B3LYP-D4/C-PCM predicts that the third transition state in the aqueous cleavage of the Mo-O bond of MoO2(OH)-OMoO2OH (a cluster model of MoO3) by oxalic acid (3 further explicit waters, etchant at 1 mol/L, a path on which the metal first binds the new group; at this point: Mo-O breaks) has a Mo–O(leaving group) distance of 3.169 Å and an absolute value of the imaginary frequency of 46 cm-1.
DFT (r2SCAN) predicts that bulk CdTe (F-43m) in which 1.56% of the cadmium sites are occupied by sodium (impurity density 2.3×10²⁰ cm⁻³) (periodically repeated neutral impurity, at the pure host's r2SCAN+rVV10 lattice constants, SOC not included) (remark: the same calculation in HSE06 missed its lab check) has a theoretical ΔEg (undoped host, same hole density, jellium background) of 0.007 eV, an optical bandgap increase of the undoped host with as many holes in a homogeneous neutralizing background of 0.168 eV, an optical effective mass for the same hole doping modelled by a uniform neutralising background instead of dopants of 0.601 m0 and an unscreened plasma energy of the pristine host with as many holes and a uniform compensating background charge of 0.720 eV.
RPBE on r2SCAN geometries gives Sn migration by the vacancy mechanism in TaN (space group P-62m) (on Ta's site, paired with a vacancy of Ta) (remark: not checked against measurements; may not be converged with the cell's size) a vacancy–solute binding energy, positive for attraction of -0.11 eV.
G0W0@ωB97X-D3(BJ)//ωB97X-D3(BJ) predicts that gaseous [AlMe2(OiPr)]2 (name: isopropoxodimethylaluminium dimer) (remark: not checked against measurements) has a binding energy of the occupied level numbered 20 from the HOMO, degenerate sets counted once of 20.3 eV, a binding energy of the occupied level numbered 21 from the HOMO, degenerate sets counted once of 21.4 eV, a binding energy of the occupied level numbered 22 from the HOMO, degenerate sets counted once of 22.9 eV, a binding energy of the occupied level numbered 23 from the HOMO, degenerate sets counted once of 25.0 eV, a binding energy of the occupied level numbered 24 from the HOMO, degenerate sets counted once of 30.9 eV and a binding energy of the occupied level numbered 25 from the HOMO, degenerate sets counted once of 31.5 eV.
r2SCAN ΔSCF on r2SCAN+rVV10 geometries gives a Hf atom (bonded to 4 Br, and to 3 Co of the surface) of intact adsorbed HfBr4 on clean Co(0001) (surface concentration Γ = 1.19 nm⁻²) (remark: not checked against measurements; about the mean of a spin-split line; less sure for a transition metal in a compound) a Hf 4f7/2 BE shift from Hf with 4 bonded Br neighbors in HfBr4 vapor (WF of the adsorbate-free surface added) of -3.23 eV, an initial-state Hf 4f7/2 binding energy shift (vs. Hf bound to 4 Br in gaseous HfBr4, work function of the adsorbate-free surface added) of -0.48 eV and a final-state (FS) term of the Hf 4f7/2 CLS (ref. Hf bound to 4 Br in HfBr4 gas, adsorbate-free surface WF added) of -2.75 eV.
hybrid DFT (HSE06) predicts that interstitial hydrogen near the interface between amorphous La2O3 and the underlying amorphous HfO2 (5.2 Å inside a-HfO2 from interface 1, coordinated by 1 O (q = +1) or 3 Hf (q = -1)) (remark: one site in one model) has a total spin magnetic moment (q = +1) of 0.00 Bohr magnetons, a nearest-neighbour distance of the H atom (H–O), q = +1 of 0.966 Å and a Q(H) from IAO analysis, charge state +1 of 0.36 e.
r2SCAN+rVV10 gives the band of the antisymmetric Si-Cl stretch of Cl bonded to Si (one mode per cell) at the reacting site after the step O-H* + Si(nPr)Cl3 → O-Si(nPr)Cl2* + HCl on amorphous SiO2 with a surface OH density of 4.1 nm⁻² (1.5 nm² supercell) (remark: such values missed their lab check in r2SCAN+rVV10; one small patch, and a learned potential made the glass; the product may have lower forms) a harmonic frequency of 563 cm-1 and a harmonic frequency of the deuterated isotopologue (D replacing H) of 561 cm-1.
PW6B95-D3(BJ) on a saddle from the learned potential OrbMol-v2 gives the gas-phase abstraction SiH(N(CH3)2)3 + F → Si(N(CH3)2)3 + HF (remark: not checked against measurements; DFT didn't confirm this saddle) an electronic energy of the doublet transition state relative to the separated reactants of -31.2 kJ/mol.
r2SCAN+rVV10 on rev-vdW-DF2 geometries predicts that an ordered monolayer of the thiol C8H18S (R-SH → RS* + H*, R = octyl, H* on a surface anion) on clean alpha-Al2O3 (1-102) (packing density 2.74 molecules/nm², 2 per supercell) (remark: this kind of calculation missed its lab check; such changes were mostly too negative) has a WF shift vs. uncoated substrate (flat-band vacuum-level step) of 0.07 eV.
DFT (r2SCAN) predicts that a Ga dangling bond with three N back-bonds and added OH near the SiO2 interface on the polar faces of GaN (Ga-face GaN(0001)/SiO2, interface no. 1, 0.6 Å on the GaN side) (remark: one site in one model; the site was built around H, so may be tight; a lower structure may be missing; the passivant also bonds to other atoms; not checked against measurements) has a binding energy (positive if bound) relative to a free OH radical, charge +1 before and after of 1.94 eV, a binding energy (positive if bound) relative to a free OH radical, charge 0 before and after of 4.66 eV, a binding energy of OH (positive for bound) referenced to the free OH radical, EF at the valence-band maximum of GaN of 2.43 eV, an E_bind (gas-phase OH radical reference, >0 = bound), EF at midgap of GaN of 3.61 eV and a binding energy (positive if bound) relative to a free OH radical, Fermi level at the CBM of GaN of 4.66 eV.
RPBE gives Ru (space group Fm-3m) (stretched along [111] with all other stress components relaxed to a constant 2 GPa hydrostatic tension, stress and strain in excess of their hydrostatic values) (remark: past the first instability in r2SCAN) a true stress σ at a tensile strain of 5% of 22.5 GPa, a true stress σ at a tensile strain of 7.5% of 30.6 GPa, a true stress σ at a tensile strain of 10% of 36.7 GPa, a true stress σ at a tensile strain of 12.5% of 40.8 GPa, a true stress σ at a tensile strain of 15% of 43.3 GPa and a true stress σ at a tensile strain of 17.5% of 44.3 GPa.
one-shot HSE06 on r2SCAN+rVV10 orbitals and geometries gives a free-standing rock-salt (Fm-3m) MgO(100) slab with 7 cation layers (3×3 cell, bare, 1 Be_Mg per 79 Å² cell, dopants in the middle layers) (remark: not checked against measurements; the k-mesh can miss a band edge) an ionization potential (IP) at the face with the higher vacuum level of 6.28 eV, an ionization potential (IP) at the face with the lower vacuum level of 5.95 eV, an electron affinity referenced to the higher of the slab's two vacuum levels of 1.46 eV, an electron affinity of the surface with the lower vacuum level of 1.14 eV and a theoretical band gap (counting any surface states) of 4.82 eV.
RPBE + Boltzmann transport gives Pd2In (space group Pnma) (remark: the same calculation in r2SCAN missed its lab check) an electron-phonon resistivity at 373 K along [100] of 36.3 μΩ·cm, a ρph along the b axis at 373 K of 14.9 μΩ·cm, a c-axis phonon-limited resistivity at 373 K of 10.6 μΩ·cm and an average electrical resistivity over crystal directions at 373 K, phonon scattering only of 15.9 μΩ·cm.
rev-vdW-DF2 gives the elementary step IrCl(CO)3* → Ir(CO)3* + Cl* on O-covered Ir(111) with 7.8 preadsorbed O atoms per nm² (1.03 nm² surface supercell) (remark: this method missed its lab check on clean surfaces' barriers) a reaction barrier measured from the adsorbed reactant of 0.79 eV, a transition-state energy referenced to the vapour-phase reactant of -1.17 eV and a transition-state energy relative to that on the clean surface, both referenced to the gas phase of 2.02 eV.
optB88-vdW//rev-vdW-DF2 predicts that the reaction WH2Cp2(g) + 4/3 (CH3)2NNH2(g) → W(s) + 2 cyclo[CH2CH2CH2CHCH](g) + 4/3 CH3NCH2(g) + 2/3 N2(g) (remark: this method missed its lab check, putting depositions too far uphill) has a reaction energy from total electronic energies of -1.95 eV, a Gibbs reaction energy at 200 °C, all gases at 1 bar each of -3.35 eV, a Gibbs reaction energy at 300 °C, all gases at 1 bar each of -3.64 eV and a Gibbs reaction energy at 400 °C, all gases at 1 bar each of -3.92 eV.
DD-r2SCAN gives the Ge(Y)–Ge(Y) pair in cubic Y2O3 (space group Ia-3) (charge-state-specific ground-state geometry) (remark: not checked against measurements) a lowest principal value of the force dipole tensor at defect charge q = +2, Fermi level at the top of the valence band (positive when it dilates the crystal) of -26.5 eV, an elastic dipole P_mid (intermediate eigenvalue, positive for outward expansion of the crystal), charge +2, EF = VBM of -22.0 eV and an elastic dipole tensor, max. principal value (q = +2, EF at VBM, > 0 for expansion) of -13.3 eV.